Calculated properties

At the r2SCAN+DMFT at 600 K with a fixed double counting level, Fe3Ir [P4/mmm] shows a sensitivity of the electrical resistivity to a factor-of-ten decrease in the assumed scattering rate of 11 %, a DMFT power factor in the paramagnetic state at 600 K of 0.1 μW/(cm K²) and a paramagnetic-state electron thermal conductivity at 600 K from dynamical mean-field theory of 20.2 W/(m K).

At the Boltzmann equation in the hybrid HSE06, with Cu's mass set to 16 level, BaCu$_{2}$O$_{2}$ [I4$_{1}$/amd] (temperature: 300, mass of: Cu, mass: 16.0) shows a relative coherence contribution to the lattice thermal conductivity at 300 K (BTE, HSE06, mass of one element modified) of 10.57 %, a Γ$_{4ph}$/Γ$_{total}$ of heat-carrying modes (300 K, BTE, HSE06, modified mass for one element) of 21.0 %, a phonon mean free path at 50% cumulative lattice thermal conductivity at 300 K (BTE, HSE06, one element's mass changed) of 6.1 nm, a κ$_{L}$ along a at 300 K (HSE06 BTE, one element's mass changed) of 3.94 W/(m K), a b-axis lattice thermal conductivity κ$_{lat}$ at 300 K with mass substitution on one element (HSE06, phonon BTE) of 3.94 W/(m K) and a c-axis κ$_{L}$ at 300 K (HSE06, phonon BTE, one element's mass modified) of 2.00 W/(m K).

At the Eliashberg theory (on r2SCAN's linear response, with PBEsol's spin-orbit correction) level, Sc$_{6}$Pt$_{5}$Ag [Immm] shows a Sommerfeld coefficient γ (r2SCAN, SOC-corrected where applicable) of 30.34 mJ/(mol K²), a r2SCAN superconducting critical temperature from the anisotropic Eliashberg equations with any spin–orbit coupling (SOC) correction applied of 2.7 K, an electron-phonon coupling strength of 0.80, an isotropic Eliashberg T$_{c}$ of 2.4 K, a spread of the SC gap Δ(k) over the FS (r2SCAN, incl. any SOC correction) of 49 % and an intrinsic London penetration depth of 54 nm.

According to Boltzmann equation in r2SCAN, Ba$_{2}$La$_{2}$O$_{5}$ [Pnma] has a relative coherence contribution to the lattice thermal conductivity at 300 K (BTE, r2SCAN) of 39.94 %, a lattice thermal conductivity anisotropy κ$_{max}$/κ$_{min}$ at 300 K (r2SCAN) of 1.12, a lattice thermal conductivity along the least conductive direction at 300 K (r2SCAN) of 1.10 W/(m K), a mode-averaged phonon linewidth normalized by frequency at 300 K with the r2SCAN meta-GGA of 6.2 % and a lattice thermal conductivity (κ$_{xx}$ + κ$_{yy}$ + κ$_{zz}$)/3 at 300 K (r2SCAN, BTE) of 1.17 W/(m K).

According to r2SCANh, of the electrons alone, at long wavelengths, Cu2BeGeS4 [I-42m] has an optical birefringence of 0.146 and a refr. index of 2.605.

According to AMSET without the carriers' screening of phonons (r2SCAN's bands fitted to HSE06's, with spin-orbit coupling), SrSCl [Immm] has a polar optical phonon (POP) fraction of intrinsic hole scattering at 600 K of 94 %, an AMSET p-type PF_best/PF_worst at 600 K and the optimal doping for the best axis of 486.8, a maximum p-type power factor along the best axis at 600 K from AMSET of 4.0 μW/(cm K²), an AMSET-predicted p-type electrical conductivity at a carrier density of 10¹⁹ cm⁻³ and T = 600 K of 1 S/cm and a hole mobility at p = 10¹⁹ cm⁻³ and 600 K (AMSET) of 1 cm²/(V s).

At the HSE06 level, diphosphorus triselenide (P$_{2}$Se$_{3}$) [P2$_{1}$/c] shows a calculated E$_{gap}$ of 2.48 eV.

According to r2SCAN, BaSF [C2/m] has a shear elastic modulus of 23 GPa and a Young's modulus (Y) of 60 GPa.